Simulation summary

Sc₈SnBi₃ [No. 107]
functional: GAM
density of states within about 0.4 eV of the Fermi level: 0.893 states/eV per atom

Ba₆Ni₅O₁₅ [No. 155]
functional: AM05
largest spin moment on one atom: 1.482 μB

beta-Si₃N₄, iridium substituting for silicon (Ir(Si)), 1 in every 18 substituted
functional: LDA
remark: doubtful: it includes the strain energy of another functional's geometry
substitution energy: 7.81 eV

AlB2-type HfB2 [P6/mmm], (11-20) surface, 6.3 Å film
functional: PBEsol
calculated band gap: 0.00 eV
experiment: bulk HfB2 (P6/mmm): band gap = 0 eV (a metal, no gap)